Computed values

ScVTe2O8 (space group P21/c), Te on Sc's site | r²SCAN+rVV10 with HSE06 band edges | transition level above valence band (+3/+1) 1.69 eV | transition level below conduction band (+3/+1) 2.31 eV | transition level above valence band (+1/0) 2.98 eV | transition level below conduction band (+1/0) 1.02 eV
ordered Hf0.875Zr0.125O2 (space group P1), aluminum atom occupying a zirconium lattice site | DD-RSH-CAM | transition level above valence band (+1/-1) 1.99 eV | transition level below conduction band (+1/-1) 4.96 eV
Ca11Al14O32 (space group C2), oxygen self-interstitial | r²SCAN with HSE06 band edges | transition level above valence band (+1/0) 0.60 eV | transition level below conduction band (+1/0) 4.30 eV | transition level above valence band (0/-1) 2.60 eV | transition level below conduction band (0/-1) 2.30 eV | transition level above valence band (-1/-2) 3.25 eV | transition level below conduction band (-1/-2) 1.65 eV
In7GeIrO8 (space group F-43m), missing iridium atom | DD-RSH-CAM | transition level above valence band (+2/+1) 0.22 eV | transition level below conduction band (+2/+1) 1.38 eV | transition level above valence band (+1/0) 1.60 eV | transition level below conduction band (+1/0) 0.00 eV